Computed values

Mg$_{7}$TiH$_{16}$ (Fm$\bar{3}$m) by r2SCAN → states at the Fermi level 0.033 per eV per atom
BaPdZnAl (R3m) by r2SCAN → states at the Fermi level 0.65 per eV per atom
VWAsP (Pmn21) by r2SCAN → states at the Fermi level 0.43 per eV per atom
Sc$_{2}$AgGa$_{2}$ (C2/m) by r2SCAN → states at the Fermi level 0.51 per eV per atom
HfCuAu (P4/mmm) by r2SCAN → states at the Fermi level 0.31 per eV per atom
Pd$_{4}$InSn$_{12}$ (Im$\bar{3}$) by r2SCAN → states at the Fermi level 0.38 per eV per atom
Sc6RuIn5 (Cmmm) by r2SCAN → states at the Fermi level 0.43 per eV per atom
NaHf$_{2}$Te$_{4}$ (P2/m) by r2SCAN+rVV10 → states at the Fermi level 0.35 per eV per atom